DFT results

Ag$_{\mathrm{Cu}}$ in tetragonal SrCu$_{4}$As$_{2}$ (P4$_{2}$/mnm) (1/16 substitution) was studied in LDA (remark: doubtful: it includes the strain energy of another functional's geometry), where its ΔE$_{sub}$ equals 0.14 eV. Within HSE06, Sn substituting for Cu in Pt2CuAl (P4/mmm) (1 in 8) (remark: doubtful: it includes the strain energy of another functional's geometry) is found to have a ΔE$_{sub}$ of 0.31 eV. Within PET-OMAD-S (machine-learned potential), tetragonal MoRh$_{2}$Zn (P4/mmm) is found to have a ΔE$_{f}$ of -0.32 eV per atom. A neutral As-on-In antisite in InGa3P3As (R3m) (32-atom cell) was studied in DD-RSH-CAM, where its calculated largest energy gap near the Fermi level equals 0.755 eV and its calculated occupied-unoccupied gap equals 0.755 eV. A two-dimensional crystal of monoclinic WMoSSe$_{3}$ (P2$_{1}$/m) (2-layer-thick film) was studied in rVV10, where its electron effective mass equals 0.84 mₑ. Within SOGGA, Cd substituting for Ga (site 2 of 2) in Ga4Al3Sb7 (R3) (1 in 8) is found to have a ΔE$_{sub}$ of 0.73 eV. monoclinic HgAl$_{2}$Se$_{2}$ (C2/m) was studied in PBEsol, where its bulk modulus B$_{0}$ equals 20 GPa. Pd$_{\mathrm{Ag}}$ in cubic Zr$_{3}$Ag (Pm$\bar{3}$n) (with 12.5% palladium) was studied in PBEsol+DMFT, where its long-time d-shell moment in the paramagnet (maximum over sites) equals 0.017 μ_B and its highest instantaneous on-site magnetic moment of the d electrons equals 0.832 μ_B.